## Si–N bond scission by aqueous HF/HCl in the SiN_x model cluster Si(NH2)F2-N(SiH3)2, reactants plus 3 explicit H2O, preformed etchant complex conc. 1 M, associative mechanism
LC-ωPBE-D3(BJ)/SMD//B3LYP-D4 results
remark: this method missed its lab check
ΔG(INT4) vs. separated reactants (adduct, 25 °C): -74.0 kJ mol⁻¹
G(product complex) − G(separated reactants) at 25 °C: -82.7 kJ mol⁻¹

## tetragonal germanium dioxide, As-on-Ge substitution neighboring an As-on-Ge substitution, charge +1, spin 1/2, about C2v symmetry, nucleus: O with 1 As at 1.88 Å and 2 Ge at 1.88 to 1.93 Å, 1.88 Å from the atom with the most spin, mean of 2 alike
r2SCAN on HSE06 geometries results
remark: this charge is never the stable one
eQV_zz/h at the ¹⁷O nucleus: 8.37 MHz
Voronoi spin population of the atom: 0.077 electrons

## an extra C atom in amorphous WN, in one cell, at the most stable site, with nearby atoms W 2.05, W 2.07, W 2.09, W 2.16, W 2.22 Å away, without zero-point energy
PBEsol on rescaled r2SCAN geometries results
remark: not checked against measurements; a most stable site has a host atom moved to another place, and a lower one may have been missed; a learned potential made the glass
solution energy at the most stable site per atom, relative to diamond: 0.20 eV

## clean InP(001)-2×4 with heterodimers, reaction GeH4(g) → GeH3* + H* (dissociative adsorption; GeH3 goes to the In atom and H to the P atom) at the two atoms of one dimer (bare In and bare P), A_cell = 2.77 nm²
rev-vdW-DF2//r2SCAN+rVV10 results
remark: r2SCAN+rVV10 missed its lab check on barriers
reaction barrier with respect to the adsorbed initial state: 0.97 eV
transition-state energy relative to the separated reactants: 0.68 eV
reverse barrier: 1.44 eV
overall activation energy (maximum energy increase from any state to any later state): 0.97 eV